Simulation summary

formula & symmetry & system & theory & remark & result & experiment \\
\hline
rutile SnO2 & P42/mnm & +1.5% uniaxial strain along [001] & GGA-PBE & doubtful & theoretical smallest direct gap 0.521 eV & unstrained SnO2 (tetragonal, P42/mnm): band gap 3.6 eV \\
IrCo3Si4 & R3 & -1% biaxial strain in the (0001) plane & GGA-PBE & - & theoretical band gap 0.00 eV & - \\